[DFT-PBEsol] Pd2TeSeS2, sheet, -1% biaxial strain in its plane (remark: doubtful): ionization energy = 5.3 eV
[hybrid DFT (HSE06)] tungsten diselenide, sheet: ionization energy = 5.5 eV
[HSE06@PBE] GeS, sheet: ionization energy = 5.6 eV
[hybrid DFT (HSE06)] MoSTe, sheet (remark: doubtful): ionization energy = 4.8 eV
[HSE06@PBE] SnGeS2Se2, sheet: ionization energy = 6.3 eV
[DFT-PBEsol] Ga3In3Se2STe3, sheet (remark: doubtful): ionization energy = 4.8 eV
[revTPSS] MoWS2Se2, sheet, under an in-plane biaxial strain of +2.25%: ionization energy = 5.5 eV
[DFT (r2SCAN)] aluminum chloride, sheet, under an in-plane biaxial strain of +2%: ionization energy = 8.4 eV
[HSE06@PBE] GeSb2Se4, sheet, under an in-plane biaxial strain of -0.8% (remark: doubtful): ionization energy = 5.0 eV
[DFT (r2SCAN)] ordered WSe1.5S0.5, sheet: ionization energy = 5.4 eV
[DFT-PBEsol] Sb2SeTe2, sheet: ionization energy = 4.9 eV
[hybrid DFT (HSE06)] BiSbSe3, sheet, +1% biaxial strain in its plane (remark: doubtful): ionization energy = 6.0 eV
[DFT-PBEsol] ordered W0.5Mo0.5Te2, sheet, under an in-plane biaxial strain of -1%: ionization energy = 4.8 eV
[hybrid DFT (HSE06)] BaPbSn2F8, sheet: ionization energy = 6.8 eV
[DFT (LDA)] SnO, sheet, +1% biaxial strain in its plane: ionization energy = 5.7 eV
[DFT-PBE] molybdenum diselenide, sheet: ionization energy = 5.3 eV
[DFT-PBE] GeBrI, sheet (remark: doubtful): ionization energy = 6.5 eV
[DFT-PBE] tin(II) iodide, sheet: ionization energy = 5.8 eV
[DFT-PBEsol] SnHf4Se10, sheet: ionization energy = 5.6 eV
[DFT (r2SCAN)] Pt2SnS2Te3Se, sheet, ε = +2.4% along the shortest lattice translation, zero transverse strain (remark: doubtful): ionization energy = 5.6 eV
[DFT-PBEsol] ordered Hf0.5Ti0.5S2, sheet, under an in-plane biaxial strain of +1%: ionization energy = 6.2 eV
[DFT-PBEsol] InGaS2, sheet, on the lattice of InGaSe2 (remark: doubtful): ionization energy = 6.2 eV
[DFT-PBE] HfSSe, sheet: ionization energy = 5.7 eV
[PBE+D3(BJ)] cadmium iodide, sheet: ionization energy = 6.2 eV
[DFT (r2SCAN)] gallium(II) sulfide, sheet, under an in-plane biaxial strain of +1.2%: ionization energy = 6.4 eV
[hybrid DFT (HSE06)] molybdenum ditelluride, sheet: ionization energy = 5.2 eV
[DFT-PBEsol] ScInSTe2, sheet, under an in-plane biaxial strain of +1% (remark: doubtful): ionization energy = 5.1 eV
[DFT (r2SCAN)] CuF2, sheet, -1.2% biaxial strain in its plane: ionization energy = 8.0 eV
[DFT (r2SCAN)] GeSSe, sheet (remark: doubtful): ionization energy = 6.4 eV
[DFT-PBEsol] ZrTe2O8, sheet, in the ZrMo2O8 lattice: ionization energy = 9.0 eV
[HSEsol] WTe2, sheet, -1% biaxial strain in its plane (remark: doubtful: the step to a band edge, which was taken from another method's bands, may not hold here): ionization energy = 5.1 eV
[HSE06@PBE] ordered InSe0.5S0.5, sheet, uniaxial strain ε_xx = +1.2%, x ∥ shortest lattice vector (remark: doubtful): ionization energy = 6.6 eV